DFT results

gaseous RhCl3, name: rhodium trichloride by PBE0-D3(BJ)//ωB97X-D3(BJ) (remark: a ground state's spin is unsure) → E(triplet) − E(singlet) -0.14 eV, electronic energy of the quintet relative to the singlet 0.16 eV